1. gaseous CrCl, name: chromium monochloride: binary-encounter-Bethe (BEB) theory on G0W0 levels//ωB97X-D3(BJ) (remark: not checked against measurements) electron-impact ionisation rate coefficient for Maxwellian electrons at kT = 2 eV 4.8e-16 m³/s, electron-impact ionisation rate coefficient for Maxwellian electrons at kT = 3 eV 3.2e-15 m³/s, electron-impact ionisation rate coefficient for Maxwellian electrons at kT = 5 eV 1.7e-14 m³/s, electron-impact ionisation rate coefficient for Maxwellian electrons at kT = 10 eV 7.2e-14 m³/s
2. gaseous GeH3(tBu), name: (tert-butyl)germane: binary-encounter-Bethe (BEB) theory on G0W0 levels//ωB97X-D3(BJ) (remark: not checked against measurements) electron-impact ionisation rate coefficient for Maxwellian electrons at kT = 2 eV 3.2e-16 m³/s, electron-impact ionisation rate coefficient for Maxwellian electrons at kT = 3 eV 3e-15 m³/s, electron-impact ionisation rate coefficient for Maxwellian electrons at kT = 5 eV 2.1e-14 m³/s, electron-impact ionisation rate coefficient for Maxwellian electrons at kT = 10 eV 1.2e-13 m³/s
3. gaseous Ru(Me-amd)2, name: bis(N,N'-dimethylacetamidinato)ruthenium: binary-encounter-Bethe (BEB) theory on G0W0 levels//ωB97X-D3(BJ) (remark: not checked against measurements) electron-impact ionisation rate coefficient for Maxwellian electrons at kT = 2 eV 3e-15 m³/s, electron-impact ionisation rate coefficient for Maxwellian electrons at kT = 3 eV 1.5e-14 m³/s, electron-impact ionisation rate coefficient for Maxwellian electrons at kT = 5 eV 7.4e-14 m³/s, electron-impact ionisation rate coefficient for Maxwellian electrons at kT = 10 eV 3.2e-13 m³/s
4. gaseous Pd(allyl)H, name: (allyl)hydridopalladium: binary-encounter-Bethe (BEB) theory on G0W0 levels//ωB97X-D3(BJ) (remark: not checked against measurements) electron-impact ionisation rate coefficient for Maxwellian electrons at kT = 2 eV 7.5e-16 m³/s, electron-impact ionisation rate coefficient for Maxwellian electrons at kT = 3 eV 4.9e-15 m³/s, electron-impact ionisation rate coefficient for Maxwellian electrons at kT = 5 eV 2.6e-14 m³/s, electron-impact ionisation rate coefficient for Maxwellian electrons at kT = 10 eV 1.2e-13 m³/s
5. gaseous Ni(CO)2(PMe3), name: dicarbonyl(trimethylphosphine)nickel: binary-encounter-Bethe (BEB) theory on G0W0 levels//ωB97X-D3(BJ) (remark: not checked against measurements) electron-impact ionisation rate coefficient for Maxwellian electrons at kT = 2 eV 1.1e-15 m³/s, electron-impact ionisation rate coefficient for Maxwellian electrons at kT = 3 eV 6e-15 m³/s, electron-impact ionisation rate coefficient for Maxwellian electrons at kT = 5 eV 3.2e-14 m³/s, electron-impact ionisation rate coefficient for Maxwellian electrons at kT = 10 eV 1.6e-13 m³/s
6. gaseous BMe(OH), name: hydroxo(methyl)boron: binary-encounter-Bethe (BEB) theory on G0W0 levels//ωB97X-D3(BJ) (remark: not checked against measurements) electron-impact ionisation rate coefficient for Maxwellian electrons at kT = 2 eV 2.9e-16 m³/s, electron-impact ionisation rate coefficient for Maxwellian electrons at kT = 3 eV 1.7e-15 m³/s, electron-impact ionisation rate coefficient for Maxwellian electrons at kT = 5 eV 9.8e-15 m³/s, electron-impact ionisation rate coefficient for Maxwellian electrons at kT = 10 eV 4.9e-14 m³/s
7. gaseous SO2Br, name: bromodioxosulfur: binary-encounter-Bethe (BEB) theory on G0W0 levels//ωB97X-D3(BJ) (remark: not checked against measurements) electron-impact ionisation rate coefficient for Maxwellian electrons at kT = 2 eV 1.4e-16 m³/s, electron-impact ionisation rate coefficient for Maxwellian electrons at kT = 3 eV 1.4e-15 m³/s, electron-impact ionisation rate coefficient for Maxwellian electrons at kT = 5 eV 1e-14 m³/s, electron-impact ionisation rate coefficient for Maxwellian electrons at kT = 10 eV 6e-14 m³/s
8. gaseous BMe2(NC4H8), name: dimethyl(pyrrolidino)borane: binary-encounter-Bethe (BEB) theory on Hartree-Fock orbitals with an ωB97M-V threshold (remark: not checked against measurements) electron-impact ionisation rate coefficient for Maxwellian electrons at kT = 2 eV 4e-16 m³/s, electron-impact ionisation rate coefficient for Maxwellian electrons at kT = 3 eV 3.3e-15 m³/s, electron-impact ionisation rate coefficient for Maxwellian electrons at kT = 5 eV 2.3e-14 m³/s, electron-impact ionisation rate coefficient for Maxwellian electrons at kT = 10 eV 1.3e-13 m³/s
9. gaseous VEt4, name: tetraethylvanadium: binary-encounter-Bethe (BEB) theory on Hartree-Fock orbitals with an ωB97M-V threshold (remark: not checked against measurements) electron-impact ionisation rate coefficient for Maxwellian electrons at kT = 2 eV 7.1e-16 m³/s, electron-impact ionisation rate coefficient for Maxwellian electrons at kT = 3 eV 5.2e-15 m³/s, electron-impact ionisation rate coefficient for Maxwellian electrons at kT = 5 eV 3.3e-14 m³/s, electron-impact ionisation rate coefficient for Maxwellian electrons at kT = 10 eV 1.8e-13 m³/s
10. gaseous Sc(NMe2)2(OH), name: bis(dimethylamido)(hydroxo)scandium: binary-encounter-Bethe (BEB) theory on G0W0 levels//ωB97X-D3(BJ) (remark: not checked against measurements) electron-impact ionisation rate coefficient for Maxwellian electrons at kT = 2 eV 1e-15 m³/s, electron-impact ionisation rate coefficient for Maxwellian electrons at kT = 3 eV 6.6e-15 m³/s, electron-impact ionisation rate coefficient for Maxwellian electrons at kT = 5 eV 3.7e-14 m³/s, electron-impact ionisation rate coefficient for Maxwellian electrons at kT = 10 eV 1.7e-13 m³/s
11. gaseous NbCl5(SMe2), name: pentachloro(dimethyl sulfide)niobium: binary-encounter-Bethe (BEB) theory on Hartree-Fock orbitals with an ωB97M-V threshold (remark: not checked against measurements) electron-impact ionisation rate coefficient for Maxwellian electrons at kT = 2 eV 4.3e-16 m³/s, electron-impact ionisation rate coefficient for Maxwellian electrons at kT = 3 eV 4.3e-15 m³/s, electron-impact ionisation rate coefficient for Maxwellian electrons at kT = 5 eV 3.2e-14 m³/s, electron-impact ionisation rate coefficient for Maxwellian electrons at kT = 10 eV 1.8e-13 m³/s
12. gaseous MoFCl2, name: dichlorofluoromolybdenum: binary-encounter-Bethe (BEB) theory on G0W0 levels//ωB97X-D3(BJ) (remark: not checked against measurements) electron-impact ionisation rate coefficient for Maxwellian electrons at kT = 2 eV 2.8e-16 m³/s, electron-impact ionisation rate coefficient for Maxwellian electrons at kT = 3 eV 2.4e-15 m³/s, electron-impact ionisation rate coefficient for Maxwellian electrons at kT = 5 eV 1.7e-14 m³/s, electron-impact ionisation rate coefficient for Maxwellian electrons at kT = 10 eV 8.8e-14 m³/s